First-principles data

With HSE06, we obtain for the vacancy-chlorine pair (v_{Si}–Cl_{C}) in 4H-SiC (4H polytype, charge +1, spin 1, on the hexagonal site of Si and the quasi-cubic site of C, about Cs symmetry, nucleus: Si with 4 C at 1.82 to 1.91 Å, 4.52 Å from the atom with the most spin) (remark: the isotropic part lacks core polarization) a weakest principal silicon-29 hyperfine coupling of 8.65 MHz, an intermediate-magnitude principal value of the ²⁹Si hyperfine tensor of 10.7 MHz and a ²⁹Si HF tensor principal value Aii (largest in magnitude) of 11.4 MHz.
Calculations on the hydrogen-silver pair (H_{i}–Ag_{Si}) in Si-I (charge -1, spin 1/2, about Cs symmetry, nucleus: Si with 3 Si at 2.32 to 2.36 Å and 1 Ag at 2.46 Å, with the most spin, mean of 2 alike) with HSE06 (remark: not fully relaxed; the isotropic part lacks core polarization) yield a weakest principal silicon-29 hyperfine coupling of -109 MHz, an intermediate-magnitude principal value of the ²⁹Si hyperfine tensor of -110 MHz and a ²⁹Si HF tensor principal value Aii (largest in magnitude) of -187 MHz.
With HSE06, we obtain for an arsenic dopant on a silicon site in beta-Si3N4 (charge -2, spin 1/2, about C1 symmetry, nucleus: Si with 4 N at 1.71 to 1.77 Å, 3.11 Å from the atom with the most spin) (remark: this charge is never the stable one; the isotropic part lacks core polarization) a weakest principal silicon-29 hyperfine coupling of -15.0 MHz, an intermediate-magnitude principal value of the ²⁹Si hyperfine tensor of -15.3 MHz and a ²⁹Si HF tensor principal value Aii (largest in magnitude) of -18.3 MHz.